Simulation summary

formula  space group  system  method  result  experiment
magnesium zinc sulfide (MgZnS2)  P-4m2  Cu_i  the study of a defect (r2SCAN, against HSE06's band edges, with one trapped carrier's self-interaction removed)  formation energy of the defect with the Fermi level at mid-gap, under growth conditions that favour it 1.03 eV; formation energy of the interstitial with the Fermi level at midgap, referenced to the pure element 1.03 eV  -
Zr4TiN5  I4/m  -  r2SCAN, harmonic  r2SCAN-calculated lowest optical vibrational frequency at Γ (minus sign for imaginary modes) 141 cm⁻¹; r2SCAN wavenumber of the highest optical mode at Γ excluding the non-analytical term 532 cm⁻¹; r2SCAN frequency of the softest cell-doubling mode (imaginary shown as negative) 78 cm⁻¹; r2SCAN most negative phonon frequency (0 if no imaginary modes) 0 cm⁻¹; r²SCAN maximum phonon frequency ω_max 546 cm⁻¹; phonon DOS centroid (r2SCAN) 335 cm⁻¹  -
Zr3Tc2Ag intermetallic  P4/mmm  -  DFT (r2SCAN)  bulk modulus B 140 GPa  -
Li60Ta11VO60  C2/m  -  DFT (r2SCAN)  cell volume per atom 10 Å3/atom  -
yttrium tantalum nitride (YTaN2)  Pnma  -  DFT (PBEsol)  heat of formation -1.6 eV/atom  -
zinc blende HgTe  -  -  HSE06+D3  theoretical density 8.14 g/cm³  density 8.07 g/cm³ (zincblende)
Zr3SiO  Cmcm  (1 3 2) facet  DFT (r2SCAN)  WF 3.5 eV  -
dysprosium bismuth telluride (DyBiTe3)  R3m  -  r2SCAN+rVV10  bulk modulus B 30 GPa  -